DFT results

Q: What does r2SCAN + spin-orbit coupling give for n-type conduction in SmMgIn (P-62m) (remark: The undoped crystal's own electrons and holes change the coefficient by 10 μV/K or more up to 10²¹ per cm³ at 300 K, up to 10²¹ at 600 K and up to 10²¹ at 900 K, and the second set's often at heavier doping and lower temperature too. Those values hang on the overlap, and on giving electrons and holes the same relaxation time. r2SCAN can close a real gap. In the DFT code and without spin-orbit coupling, HSE06 gives these bands no gap)?
A: The Seebeck coefficient at 300 K (doping 1e+18 per cm³) is -15 μV/K, the Seebeck coefficient at 300 K (doping 1e+19 per cm³) is -15 μV/K, the Seebeck coefficient at 300 K (doping 1e+20 per cm³) is -15 μV/K and the Seebeck coefficient at 300 K (doping 1e+21 per cm³) is -22 μV/K.

Q: What does r2SCAN + spin-orbit coupling give for n-type conduction in Y4N2Te2S (C2/m) (remark: The undoped crystal's own electrons and holes change the coefficient by 10 μV/K or more up to 10¹⁸ per cm³ at 900 K, and the second set's often at heavier doping and lower temperature too. Those values hang on the gap, and on giving electrons and holes the same relaxation time. r2SCAN usually makes a gap too narrow. HSE06 gives these bands a gap of 1.51 eV)?
A: The Seebeck coefficient at 300 K (doping 1e+18 per cm³) is -553 μV/K, the Seebeck coefficient at 300 K (doping 1e+19 per cm³) is -357 μV/K, the Seebeck coefficient at 300 K (doping 1e+20 per cm³) is -173 μV/K and the Seebeck coefficient at 300 K (doping 1e+21 per cm³) is -35 μV/K.

Task: estimate the HSE06 + spin-orbit coupling result for n-type conduction in Sr2CuInO3S (P4/nmm).
Answer: Seebeck coefficient at 300 K (doping 1e+18 per cm³) -327 μV/K, Seebeck coefficient at 300 K (doping 1e+19 per cm³) -147 μV/K and Seebeck coefficient at 300 K (doping 1e+20 per cm³) -39 μV/K

Q: What does HSE06 + spin-orbit coupling give for n-type conduction in wurtzite-stannite Ag2HgSnS4?
A: The Seebeck coefficient at 300 K (doping 1e+18 per cm³) is -245 μV/K, the Seebeck coefficient at 300 K (doping 1e+19 per cm³) is -89 μV/K and the Seebeck coefficient at 300 K (doping 1e+20 per cm³) is -25 μV/K.

Q: What does r2SCAN + spin-orbit coupling give for n-type conduction in PtGeO4 (C2/m)?
A: The Seebeck coefficient at 300 K (doping 1e+18 per cm³) is -483 μV/K, the Seebeck coefficient at 300 K (doping 1e+19 per cm³) is -288 μV/K, the Seebeck coefficient at 300 K (doping 1e+20 per cm³) is -118 μV/K and the Seebeck coefficient at 300 K (doping 1e+21 per cm³) is -59 μV/K.

Q: What does r2SCAN + spin-orbit coupling give for positive charge carriers (holes) in PtP2S6 (C2) (remark: The undoped crystal's own electrons and holes change the coefficient by 10 μV/K or more up to 10¹⁸ per cm³ at 900 K, and the second set's often at heavier doping and lower temperature too. Those values hang on the gap, and on giving electrons and holes the same relaxation time. r2SCAN usually makes a gap too narrow. HSE06 gives these bands a gap of 1.85 eV)?
A: The Seebeck coefficient at 300 K (doping 1e+18 per cm³) is 568 μV/K, the Seebeck coefficient at 300 K (doping 1e+19 per cm³) is 372 μV/K, the Seebeck coefficient at 300 K (doping 1e+20 per cm³) is 193 μV/K and the Seebeck coefficient at 300 K (doping 1e+21 per cm³) is 88 μV/K.

Q: What does HSE06 + spin-orbit coupling give for positive charge carriers (holes) in ZnPtF6 (R-3) (remark: The holes are so heavy that they may hop rather than move in bands, which the calculation assumes)?
A: The Seebeck coefficient at 300 K (doping 1e+18 per cm³) is 849 μV/K, the Seebeck coefficient at 300 K (doping 1e+19 per cm³) is 651 μV/K, the Seebeck coefficient at 300 K (doping 1e+20 per cm³) is 452 μV/K and the Seebeck coefficient at 300 K (doping 1e+21 per cm³) is 252 μV/K.

Q: What does HSE06 + spin-orbit coupling give for electrons in Hf3GeO8 (P-43m)?
A: The Seebeck coefficient at 300 K (doping 1e+18 per cm³) is -607 μV/K, the Seebeck coefficient at 300 K (doping 1e+19 per cm³) is -410 μV/K, the Seebeck coefficient at 300 K (doping 1e+20 per cm³) is -219 μV/K and the Seebeck coefficient at 300 K (doping 1e+21 per cm³) is -74 μV/K.